Computed values

yttrium copper silicide Y3Cu4Si4 in Immm / DFT (r2SCAN) / energy of formation -0.68 eV per atom
CuBaBS3 in C2/m / DFT (r2SCAN) / energy of formation -1.12 eV per atom
tantalum carbide Ta3C2 in R-3m, NM calculation / DFT (r2SCAN) / energy of formation -0.71 eV per atom
Pd-Ga-Sn compound Pd2GaSn in Pmn2_1 / DFT (r2SCAN) / energy of formation -0.53 eV per atom
As2O3 in Fdd2 / r²SCAN+rVV10 / energy of formation -1.27 eV per atom [measured: As2O3 (porcelain-like): formation enthalpy = -156.4 kcal/mol (from crystalline arsenic)]
KTaF6 in R-3 / hybrid DFT (HSE06) / energy of formation -3.39 eV per atom
Sillén-type BiBaO2Br / DFT (r2SCAN) / energy of formation -2.15 eV per atom
RaSrI4 in Pmn21 / HSEsol / energy of formation -1.92 eV per atom